Calculated properties

Formula  Symmetry  Theory  Result
monoclinic potassium lead chloride (KPb2Cl5)  P21/c  r2SCAN + spin-orbit coupling  spin-orbit-induced spin splitting in the valence band 0.00 meV; linear spin-splitting coefficient for holes 0.00 eV Å; conduction band spin-splitting energy 0.00 meV; conduction-band spin-splitting coefficient α 0.00 eV Å
BaSF6  C2  r2SCAN + spin-orbit coupling  spin-orbit-induced spin splitting in the valence band 16 meV; conduction band spin-splitting energy 0.00 meV
tetragonal red lead  -  r2SCAN + spin-orbit coupling  spin-orbit-induced spin splitting in the valence band 0.00 meV; linear spin-splitting coefficient for holes 0.00 eV Å; conduction band spin-splitting energy 0.00 meV; conduction-band spin-splitting coefficient α 0.00 eV Å
cubic calcium nitride hydride (Ca2NH)  Fd-3m  r2SCAN + spin-orbit coupling  spin-orbit-induced spin splitting in the valence band 0.00 meV; linear spin-splitting coefficient for holes 0.00 eV Å; conduction band spin-splitting energy 0.00 meV; conduction-band spin-splitting coefficient α 0.00 eV Å
triclinic rhenium heptafluoride (ReF7)  P-1  r2SCAN + spin-orbit coupling  spin-orbit-induced spin splitting in the valence band 0.00 meV; linear spin-splitting coefficient for holes 0.00 eV Å; conduction band spin-splitting energy 0.00 meV; conduction-band spin-splitting coefficient α 0.00 eV Å
CuTe2Cl  P21/c  r2SCAN + spin-orbit coupling  spin-orbit-induced spin splitting in the valence band 0.00 meV; linear spin-splitting coefficient for holes 0.00 eV Å; conduction band spin-splitting energy 0.00 meV; conduction-band spin-splitting coefficient α 0.00 eV Å
rhombohedral Bi2CdPtO6  R3  r2SCAN + spin-orbit coupling  spin-orbit-induced spin splitting in the valence band 120 meV; linear spin-splitting coefficient for holes 0.52 eV Å; conduction band spin-splitting energy 35 meV; conduction-band spin-splitting coefficient α 0.39 eV Å
monoclinic Cu2MgSiSe2S2  C2  r2SCAN + spin-orbit coupling  spin-orbit-induced spin splitting in the valence band 0.00 meV; linear spin-splitting coefficient for holes 0.06 eV Å; conduction band spin-splitting energy 0.00 meV; conduction-band spin-splitting coefficient α 0.06 eV Å
monoclinic Pb2HgO2BrCl  Cm  r2SCAN + spin-orbit coupling  spin-orbit-induced spin splitting in the valence band 0.00 meV; linear spin-splitting coefficient for holes 0.11 eV Å; conduction band spin-splitting energy 9 meV
monoclinic RbNaZrO3  C2/c  r2SCAN + spin-orbit coupling  spin-orbit-induced spin splitting in the valence band 0.00 meV; linear spin-splitting coefficient for holes 0.00 eV Å; conduction band spin-splitting energy 0.00 meV; conduction-band spin-splitting coefficient α 0.00 eV Å
triclinic C10H11NO4S  P-1  r2SCAN + spin-orbit coupling  spin-orbit-induced spin splitting in the valence band 0.00 meV; linear spin-splitting coefficient for holes 0.00 eV Å; conduction band spin-splitting energy 0.00 meV; conduction-band spin-splitting coefficient α 0.00 eV Å
Rb2KH3  Immm  r2SCAN + spin-orbit coupling  spin-orbit-induced spin splitting in the valence band 0.00 meV; linear spin-splitting coefficient for holes 0.00 eV Å; conduction band spin-splitting energy 0.00 meV; conduction-band spin-splitting coefficient α 0.00 eV Å
X2-Y2SiO5  C2/c  r2SCAN + spin-orbit coupling  spin-orbit-induced spin splitting in the valence band 0.00 meV; linear spin-splitting coefficient for holes 0.00 eV Å; conduction band spin-splitting energy 0.00 meV; conduction-band spin-splitting coefficient α 0.00 eV Å
C10H8N6O4Tl2  P21/c  r2SCAN + spin-orbit coupling  spin-orbit-induced spin splitting in the valence band 0.00 meV; linear spin-splitting coefficient for holes 0.00 eV Å; conduction band spin-splitting energy 0.00 meV; conduction-band spin-splitting coefficient α 0.00 eV Å
orthorhombic Cs8P2S  Immm  r2SCAN + spin-orbit coupling  spin-orbit-induced spin splitting in the valence band 0.00 meV; linear spin-splitting coefficient for holes 0.00 eV Å; conduction band spin-splitting energy 0.00 meV; conduction-band spin-splitting coefficient α 0.00 eV Å
trigonal cesium nitrite (CsNO2)  P3121  r2SCAN + spin-orbit coupling  spin-orbit-induced spin splitting in the valence band 1 meV; conduction band spin-splitting energy 0.00 meV
monoclinic Cu2SiS3  -  r2SCAN + spin-orbit coupling  spin-orbit-induced spin splitting in the valence band 1 meV; linear spin-splitting coefficient for holes 0.06 eV Å; conduction band spin-splitting energy 0.00 meV
monoclinic K3Na2LiTeO6  Cc  r2SCAN + spin-orbit coupling  spin-orbit-induced spin splitting in the valence band 1 meV; conduction band spin-splitting energy 0.00 meV
orthorhombic Na2SrCl4  Cmcm  r2SCAN + spin-orbit coupling  spin-orbit-induced spin splitting in the valence band 0.00 meV; linear spin-splitting coefficient for holes 0.00 eV Å; conduction band spin-splitting energy 0.00 meV; conduction-band spin-splitting coefficient α 0.00 eV Å
rhombohedral Rb3Tl3CdF8  R-3m  r2SCAN + spin-orbit coupling  spin-orbit-induced spin splitting in the valence band 0.00 meV; linear spin-splitting coefficient for holes 0.00 eV Å; conduction band spin-splitting energy 0.00 meV; conduction-band spin-splitting coefficient α 0.00 eV Å
tetragonal IrIn2Ga  I41/amd  r2SCAN + spin-orbit coupling  spin-orbit-induced spin splitting in the valence band 0.00 meV; linear spin-splitting coefficient for holes 0.00 eV Å; conduction band spin-splitting energy 0.00 meV; conduction-band spin-splitting coefficient α 0.00 eV Å
monoclinic Li2InPaBr8  P2/m  r2SCAN + spin-orbit coupling  spin-orbit-induced spin splitting in the valence band 0.00 meV; linear spin-splitting coefficient for holes 0.00 eV Å; conduction band spin-splitting energy 0.00 meV; conduction-band spin-splitting coefficient α 0.00 eV Å
orthorhombic CaCuN  Cmcm  r2SCAN + spin-orbit coupling  spin-orbit-induced spin splitting in the valence band 0.00 meV; linear spin-splitting coefficient for holes 0.00 eV Å; conduction band spin-splitting energy 0.00 meV; conduction-band spin-splitting coefficient α 0.00 eV Å
orthorhombic Ag2BiSbS4  Imma  r2SCAN + spin-orbit coupling  spin-orbit-induced spin splitting in the valence band 0.00 meV; linear spin-splitting coefficient for holes 0.00 eV Å; conduction band spin-splitting energy 0.00 meV; conduction-band spin-splitting coefficient α 0.00 eV Å
orthorhombic lithium aluminum selenide (LiAlSe2)  Pna21  r2SCAN + spin-orbit coupling  spin-orbit-induced spin splitting in the valence band 0.00 meV; linear spin-splitting coefficient for holes 0.13 eV Å; conduction band spin-splitting energy 0.00 meV
rhombohedral Ag3NSeO3  R3c  r2SCAN + spin-orbit coupling  spin-orbit-induced spin splitting in the valence band 17 meV; linear spin-splitting coefficient for holes 0.19 eV Å; conduction band spin-splitting energy 1 meV; conduction-band spin-splitting coefficient α 0.06 eV Å
triclinic TeSe2  P1  r2SCAN + spin-orbit coupling  spin-orbit-induced spin splitting in the valence band 160 meV; conduction band spin-splitting energy 30 meV
monoclinic C4H2Cl2N2S  P21/c  r2SCAN + spin-orbit coupling  spin-orbit-induced spin splitting in the valence band 0.00 meV; linear spin-splitting coefficient for holes 0.00 eV Å; conduction band spin-splitting energy 0.00 meV; conduction-band spin-splitting coefficient α 0.00 eV Å
tetragonal SrIn2Se4  I422  r2SCAN + spin-orbit coupling  spin-orbit-induced spin splitting in the valence band 11 meV; conduction band spin-splitting energy 18 meV
hexagonal Pb5As3O9Cl  P63/m  r2SCAN + spin-orbit coupling  spin-orbit-induced spin splitting in the valence band 0.00 meV; linear spin-splitting coefficient for holes 0.00 eV Å; conduction band spin-splitting energy 0.00 meV; conduction-band spin-splitting coefficient α 0.00 eV Å
cubic SrCaAuBi  F-43m  r2SCAN + spin-orbit coupling  spin-orbit-induced spin splitting in the valence band 80 meV; linear spin-splitting coefficient for holes 2.4 eV Å; conduction band spin-splitting energy 120 meV; conduction-band spin-splitting coefficient α 2.9 eV Å
MgZnGeO4  Imma  r2SCAN + spin-orbit coupling  spin-orbit-induced spin splitting in the valence band 0.00 meV; linear spin-splitting coefficient for holes 0.00 eV Å; conduction band spin-splitting energy 0.00 meV; conduction-band spin-splitting coefficient α 0.00 eV Å